Na$_{2}$ZnO$_{2}$ (Pbcn, orthorhombic), element: Na, temperature: 600, vacancies: 2 by PET-MAD, by classical dynamics => log₁₀ Na-ion conductivity (or upper bound) at 600 K with 2% Na vacancies from MD with a universal interatomic potential -0.16 S/cm, Arrhenius activation energy of sodium diffusivity with 2% of sodium sites unoccupied from MD simulations using a foundation potential 0.05 eV